DFT results

GGA-PBEsol predicts that the (110) surface of Ti4RuCoCu2 (P4mm) (6.5 Å film) has a specific surface energy of 2.05 J/m².

GGA-PBEsol predicts that Hf substituting for Ti (3-fold site) in Ti2W2C3 (R3m) (1 in 8) has a density of states N(E) averaged over approximately E<sub>F</sub> ± 0.4 eV of 0.437 states/eV per atom.

HSE gives a (001)-oriented monoclinic Rh<sub>2</sub>In<sub>9</sub> surface (P2<sub>1</sub>/c) (9.7 Å slab) (remark: doubtful: it includes the strain energy of another functional's geometry) a specific surface energy of 0.83 J/m².

GGA-PBEsol predicts that TiAl2Cu2 (R-3m) has a density of 5.453 g/cm3, an average nearest-neighbor distance ⟨d<sub>NN</sub>⟩ of 2.526 Å, a unit cell dimension a of 4.180 Å, a lattice parameter c of 13.82 Å, a mean interatomic distance between copper and its 12 nearest neighbouring atoms of 2.751 Å and a mean interatomic distance between aluminum and its 12 nearest neighbouring atoms of 2.764 Å.

SOGGA gives a cobalt-on-rhodium substitution in tetragonal SrRhNiGa<sub>2</sub> (I-4m2) (substitution level 1/5) (remark: doubtful: it includes the strain energy of another functional's geometry) a substitutional energy of 1.03 eV.

HSE predicts that orthorhombic Zr<sub>2</sub>TiCo<sub>3</sub>Cu<sub>6</sub> (Fmmm) has a computed electronic band gap of 0.00 eV.

r²SCAN predicts that the (110) surface of ScZrPtPd (F-43m) (7.0 Å film) has a computed electronic band gap of 0.00 eV.

GGA-PBEsol gives a (100)-oriented monoclinic BaUTe<sub>4</sub> surface (C2/m) (12.3 Å slab) an average nearest-neighbor distance ⟨d<sub>NN</sub>⟩ of 3.055 Å, a slab thickness between the outermost nuclei of 10.04 Å and a shortest interatomic contact of 2.844 Å.

GGA-PBEsol gives tetragonal BaCa<sub>3</sub>Mg<sub>4</sub>P<sub>4</sub>H<sub>4</sub> (I4mm) an E<sub>f</sub> of -0.78 eV per atom.

r²SCAN gives a neutral Nb-on-Ru antisite in Ta2NbWRu2 (Cmmm) (24-atom cell, from the pure elements) a formation energy of 0.07 eV.

SevenNet-0 (machine-learned potential) gives monoclinic Zr<sub>2</sub>FeSi<sub>2</sub> (C2/m) a bulk modulus B<sub>0</sub> of 156 GPa.

HSE predicts that rhombohedral GaAlBi<sub>2</sub> (R3m) (remark: doubtful: it includes the strain energy of another functional's geometry) has an E<sub>f</sub> of -0.04 eV per atom.

r²SCAN gives a (010)-oriented monoclinic MgAg<sub>2</sub>SiSSe<sub>3</sub> surface (Cm) (12.2 Å slab) a specific surface energy of 0.45 J/m².

r2SCAN-L predicts that C15 TiCo<sub>2</sub> has a density of states N(E) averaged over approximately E<sub>F</sub> ± 0.4 eV of 1.383 states/eV per atom.

GGA-PBEsol predicts that orthorhombic VSe (vanadium monoselenide) (Pnma) (remark: doubtful: two programs disagree under PBEsol) has an extinction coefficient at 589 nm of 2.765.

r²SCAN predicts that a (110)-oriented tetragonal V<sub>3</sub>CoNi<sub>2</sub> surface (P4/mmm) (5.3 Å slab) has a computed electronic band gap of 0.00 eV.